At the PBEsol level, Y₃Pd₂Mg₄ (C2/m, #12) shows a near-Fermi-level density of states (DOS, window half-width ≈ 0.2 eV) of 0.596 states/eV per atom.
According to PBEsol+SOC, LuZnGe (P63/mmc) (on the lattice of LaZnGe) has a near-Fermi-level density of states (DOS, window half-width ≈ 0.2 eV) of 0.441 states/eV per atom.
According to vdW-DF-cx, Sc₂HfPd (P4/mmm, #123) has a near-Fermi-level density of states (DOS, window half-width ≈ 0.2 eV) of 1.139 states/eV per atom, a Fermi velocity averaged over the Fermi surface of 2.938 10⁵ m/s, a Hill-averaged shear modulus GH of 47.79 GPa, a modulus of elasticity (Hill average) of 123.5 GPa, an elastic tensor component C11 of 170.1 GPa and an elastic tensor component C12 of 62.46 GPa.
According to HSE06+D3(BJ), sulfurous anhydride (P4₂/mnm, #136) has a near-Fermi-level density of states (DOS, window half-width ≈ 0.2 eV) of 0.063 states/eV per atom.
At the HSE06 level, InGeP (R3m, #160) (lattice fixed to that of NaGeP) shows a near-Fermi-level density of states (DOS, window half-width ≈ 0.2 eV) of 0.279 states/eV per atom and a Fermi velocity averaged over the Fermi surface of 9.375 10⁵ m/s.
According to PBEsol, Y₃In₅ (Cmmm, #65) has a near-Fermi-level density of states (DOS, window half-width ≈ 0.2 eV) of 0.509 states/eV per atom, a Hill-averaged shear modulus GH of 34.41 GPa, a modulus of elasticity (Hill average) of 87.38 GPa, a polycrystalline Poisson's ratio ν (Hill average) of 0.270, a polycrystalline longitudinal sound velocity of 3.932 km s⁻¹ and an aggregate shear-wave velocity VS of 2.208 km s⁻¹.
According to r2SCAN, Ge₃Pb₆C (R3m, #160) has a near-Fermi-level density of states (DOS, window half-width ≈ 0.2 eV) of 0.232 states/eV per atom.
According to WC, VFeCoGe (P4mm) has a near-Fermi-level density of states (DOS, window half-width ≈ 0.2 eV) of 0.890 states/eV per atom, a Fermi velocity averaged over the Fermi surface of 1.510 10⁵ m/s, a spin polarization near the Fermi level of 30.29 % and a largest atomic spin magnetic moment of 0.942 μB.